First-principles data

| Crystal | Space group | System | Method | Remark | Result |
|---|---|---|---|---|---|
| monoclinic ZrO₂ | P2₁/c, monoclinic | pair made of zirconium-site niobium and oxygen-site nitrogen (NbZr–NO), charge -1, spin 1/2, on the O site with 4 Zr at a mean 2.21 Å, about C1 symmetry, nucleus: Nb with 6 O at 2.03 to 2.28 Å and 1 N at 2.04 Å, part of the defect and with the most spin | DFT-HSE06 | transition-metal guests' couplings missed their lab check; much of the isotropic part may be the PAW potential's error; the PAW potential put a test molecule's isotropic part far off; the orbital term is left out, and may be large | ⁹³Nb Fermi contact hyperfine coupling a_iso -260 MHz |
| monoclinic HfO2 | P21/c | Nb on Hf's site next to Sr on Hf's site, charge -2, spin 1/2, about C1 symmetry, nucleus: Nb with 7 O at 1.93 to 2.32 Å, part of the defect and with the most spin | DD-PBE0 on HSE06 geometries | transition-metal guests' couplings missed their lab check; much of the isotropic part may be the PAW potential's error; the PAW potential put a test molecule's isotropic part far off; the orbital term is left out, and may be large | ⁹³Nb Fermi contact hyperfine coupling a_iso -253 MHz |
| cubic MgO | Fm-3m, cubic | magnesium-site niobium (NbMg), charge +1, spin 1, about D4h symmetry, nucleus: Nb with 6 O at 2.11 to 2.18 Å, part of the defect and with the most spin | PBEsol on HSE06 geometries | transition-metal guests' couplings missed their lab check; much of the isotropic part may be the PAW potential's error; the PAW potential put a test molecule's isotropic part far off; the orbital term is left out, and may be large | ⁹³Nb Fermi contact hyperfine coupling a_iso -149 MHz |
| rutile SnO₂ | - | pair made of tin-site zinc and tin-site niobium (ZnSn–NbSn), charge 0, spin 1/2, about Cs symmetry, nucleus: Nb with 6 O at 1.84 to 2.10 Å, part of the defect, 4.91 Å from the atom with the most spin | r2SCAN on HSE06 geometries | transition-metal guests' couplings missed their lab check; in a test radical the isotropic part was over 25% off the all-electron value | ⁹³Nb Fermi contact hyperfine coupling a_iso -0.24 MHz; anisotropic hyperfine constant b of ⁹³Nb (A∥ = a + 2b) 0.13 MHz |